Simulation summary

Crystal, Symmetry, Functional, E_f [eV per atom]
Bi₂InSbS₆, "R3m, #160", DFT (LDA), -0.5